gas-phase reaction TaF4Cl → TaF4 + Cl; r2SCAN-D4//PBE0-D3(BJ); bond dissociation enthalpy at 298 K: 424.0 kJ/mol
perovskite-type CaTiO$_{3}$ in which lanthanum replaces 3 of the calcium atoms and aluminum replaces 3 of the titanium atoms in 8 formula units, disorder modeled by one quasirandom supercell at zero stress; r2SCAN+rVV10 (remark: not checked against measurements; the perovskite cell's tilts and polarity may come from its cation order); energy relative to 0.625 perovskite CaTiO3 + 0.375 perovskite LaAlO3: 66.0 meV per formula unit
atomic H adsorbed on bare TaC(100), coverage 0.78 per nm²; rev-vdW-DF2 (remark: the same calculation in r2SCAN+rVV10 missed its lab check); adsorption energy (negative if bound): -2.47 eV; adsorption energy (against half a free H2 molecule): -0.04 eV
a-SiO$_{2}$ with a surface OH coverage of 4.1 per nm², reaction C4H12NSi* + H2 → C4H13NSi + H* at a full inhibitor layer of bis(dimethylamino)dimethylsilane (bound by SiMe2(NMe2)2 + H* → SiC4H12N* + C2H7N; 2.1 per nm²), lateral cell area 1.45 nm², under 10 Pa of gas; transition-state theory on r2SCAN+rVV10 (remark: this method missed its lab check on layers' densities and losses; one patch of a glass that a learned potential made; the slab has a lower form); log10 of the rate constant of desorption of the gaseous product in s⁻¹ (250 °C): 11.6; log10 of the reaction probability per collision (250 °C): -27.2